DFT results

Crystal & Symmetry & Case & Theory & Result \\
\hline
monoclinic Na$_2$LaYO$_4$ & No. 12 & -1% uniaxial strain along [100] & r2SCAN & maximum distance from La to its first-shell neighbors 2.436 Å; mean transverse strain ε$_{trans}$ 0.112 % \\
orthorhombic LaCo$_5$ & No. 66 & - & LDA & maximum distance from La to its first-shell neighbors 3.178 Å \\
orthorhombic ordered LaNiGa$_{1.5}$Al$_{0.5}$ & No. 38 & -1.5% biaxial strain in the (010) plane & PBEsol & maximum distance from La to its first-shell neighbors 3.333 Å; strain perpendicular to the (010) plane 0.884 % \\
LaScSi2O7 & C2 & at 4 GPa & PBEsol & maximum distance from La to its first-shell neighbors 2.566 Å; relative volume variation -2.957 % \\